YTiNbO6 (Cm, monoclinic) by r²SCAN → cell volume per atom 12.9 Å3/atom
Mg2InGa3 (Cmmm) by r²SCAN → cell volume per atom 19.6 Å3/atom
LiScS2 (P-3m1) by r2SCAN+rVV10 → cell volume per atom 17.8 Å3/atom
In3SeS2 (Cm, monoclinic) by r2SCAN+rVV10 → cell volume per atom 27.4 Å3/atom
Rb2Cu2GeS4 (C222, orthorhombic) by rev-vdW-DF2 → cell volume per atom 22.2 Å3/atom
Bi2InPSe3 (P3m1, trigonal) by r2SCAN+rVV10 → cell volume per atom 28.1 Å3/atom
AlRhO3 (P63/mmc, hexagonal) by r²SCAN → cell volume per atom 9.8 Å3/atom
CaPdCu2Be2 (Cmmm, orthorhombic) by r²SCAN → cell volume per atom 13.9 Å3/atom